Computed values

When the interface of In0.8125Al0.1875As0.1875P0.8125 with InP (substrate: InP(001)) is calculated with HSE06+SOC, the electron barrier from the first layer into the second is -0.164 eV, the hole barrier from the first layer into the second is 0.0292 eV, the calculated first layer's gap is 1.52 eV and the calculated second layer's gap is 1.38 eV. We ran HSE06+SOC on the interface of InxGa1−xAs (x = 0.25) with Al0.125Ga0.875As0.25P0.75 (substrate: GaAs(001)) and found that its electron barrier from the first layer into the second is 0.354 eV, its hole barrier from the first layer into the second is 0.384 eV, its calculated first layer's gap is 0.950 eV and its calculated second layer's gap is 1.69 eV. We ran HSE06+SOC on Al0.1875Ga0.8125N/In0.125Al0.125Ga0.75N on Al0.1875Ga0.8125N(0001) and found that its electron barrier from the first layer into the second is -0.418 eV, its calculated first layer's gap is 3.60 eV and its calculated second layer's gap is 2.94 eV. When the interface of AlAs1−xSbx (x = 0.75) with AlSb (substrate: Al0.375Ga0.625Sb(001)) is calculated with HSE06+SOC, the electron barrier from the first layer into the second is 0.216 eV, the hole barrier from the first layer into the second is -0.0788 eV, the calculated first layer's gap is 1.35 eV and the calculated second layer's gap is 1.49 eV. When the interface of AlSb with In0.5625Al0.4375As0.4375Sb0.5625 (substrate: InAs(001)) is calculated with HSE06+SOC, the electron barrier from the first layer into the second is -0.507 eV, the hole barrier from the first layer into the second is -0.0327 eV, the calculated first layer's gap is 1.42 eV and the calculated second layer's gap is 0.880 eV. We ran HSE06+SOC on the interface of Al0.0625Ga0.9375As0.1875Sb0.8125 with InAs (substrate: GaSb(001)) and found that its electron barrier from the first layer into the second is -0.694 eV, its hole barrier from the first layer into the second is 0.502 eV, its calculated first layer's gap is 0.454 eV and its calculated second layer's gap is 0.263 eV. We ran HSE06+SOC on the interface of ZnxCd1−xSe (x = 0.0625) with CdxMg1−xSe (x = 0.3125) (substrate: Zn0.375Cd0.625Se(001)) and found that its electron barrier from the first layer into the second is 0.773 eV, its hole barrier from the first layer into the second is 0.552 eV, its calculated first layer's gap is 1.38 eV and its calculated second layer's gap is 2.70 eV. We ran HSE06+SOC on the interface of Ge with AlAs1−xSbx (x = 0.25) (substrate: GaAs(110)) (remark: this method failed a lab check: barrier for electrons) and found that its electron barrier from the first layer into the second is -0.193 eV. When the interface of InxGa1−xAs (x = 0.9375) with InxAl1−xAs (x = 0.8125) (substrate: InAs(001)) is calculated with HSE06+SOC, the electron barrier from the first layer into the second is 0.246 eV, the hole barrier from the first layer into the second is 0.0661 eV, the calculated first layer's gap is 0.277 eV and the calculated second layer's gap is 0.589 eV. When the interface of GaAs with InxGa1−xAs (x = 0.0625) (substrate: In0.0625Ga0.9375As(001)) is calculated with HSE06+SOC, the electron barrier from the first layer into the second is -0.0775 eV, the hole barrier from the first layer into the second is 0.00723 eV, the calculated first layer's gap is 1.24 eV and the calculated second layer's gap is 1.17 eV. When the interface of KxAg1−xNbO3 (x = 0.5) with Sr0.5Pb0.5Hf0.75Sn0.25O3 (substrate: PrScO3(001)) is calculated with a dielectric-dependent hybrid+SOC (remark: this method failed a lab check: barrier for electrons), the electron barrier from the first layer into the second is 1.96 eV. When the interface of GaAs with In0.375Al0.125Ga0.5As (substrate: GaAs(001)) is calculated with HSE06+SOC, the electron barrier from the first layer into the second is -0.150 eV, the hole barrier from the first layer into the second is -0.0889 eV, the calculated first layer's gap is 1.30 eV and the calculated second layer's gap is 1.07 eV. We ran HSE06+SOC on the interface of InAs with Al0.375Ga0.625As0.1875Sb0.8125 (substrate: InAs(001)) and found that its electron barrier from the first layer into the second is 1.07 eV, its hole barrier from the first layer into the second is -0.385 eV, its calculated first layer's gap is 0.300 eV and its calculated second layer's gap is 0.981 eV. We ran HSE06+SOC on CdSe/Zn0.0625Cd0.1875Mg0.75Se on Zn0.125Cd0.875Se(001) and found that its electron barrier from the first layer into the second is 0.925 eV, its hole barrier from the first layer into the second is 0.529 eV, its calculated first layer's gap is 1.37 eV and its calculated second layer's gap is 2.83 eV. We ran HSE06+SOC on the interface of ZnSe with Ge (substrate: GaAs(110)) (remark: this method failed a lab check: barrier for electrons) and found that its electron barrier from the first layer into the second is -0.0520 eV. Measurements on the interface of Ge with ZnSe find a conduction band offset of 0.51 eV (ZnSe's edge is the higher, average of several measurements, amorphous and crystalline Ge, photoemission). When the interface of BaxPb1−xHfO3 (x = 0.5) with PbSnO3 (substrate: LaInO3(001)) is calculated with a dielectric-dependent hybrid+SOC (remark: this method failed a lab check: barrier for electrons), the electron barrier from the first layer into the second is -1.46 eV.